CsRbFeI4 (P-1) | r2SCAN+U+rVV10 | Curie-Weiss temperature θCW -8.0 K
Pd7O8 (Pm-3) | DFT (r2SCAN) | magnetic moment per atom 0.22 μB/atom
Sr3Rh3P2 (Pnma) | DFT (r2SCAN) | mean Bader charge on strontium atoms 1.30 e | mean Bader charge on rhodium atoms -0.82 e | mean Bader charge on phosphorus atoms -0.71 e
Pb3MgCl8 (R-3m) | r2SCAN+rVV10 | E_f -1.56 eV per atom
TiTa3W4 (Immm) | DFT (r2SCAN) | plasma frequency 5.97 eV | √⟨v_F²⟩ 4.96 ×10⁵ m/s | figure of merit ρ0λ 7.38 ×10⁻¹⁶ Ω m² | minimum unscreened plasma frequency 4.76 eV | maximum plasma frequency 6.64 eV | ρ × λ (best axis) 6.09 ×10⁻¹⁶ Ω m²
Ba2Zn2Sb3 (C2/m) | hybrid DFT (HSE06) | computed minimum direct band gap 0.35 eV | computed band gap including spin-orbit coupling 0.20 eV | computed smallest direct gap including spin–orbit coupling (SOC) 0.31 eV
PdHCl5 (Cm) | hybrid DFT (HSE06) | computed minimum direct band gap 1.15 eV | computed band gap including spin-orbit coupling 0.71 eV | computed smallest direct gap including spin–orbit coupling (SOC) 1.15 eV
C10H12N2NiO6S2 (P-1) | r2SCAN+rVV10 | C24 -1.6 GPa | C25 -5.4 GPa | C26 -7.4 GPa | C34 11.0 GPa | C35 -26.0 GPa | C36 -6.4 GPa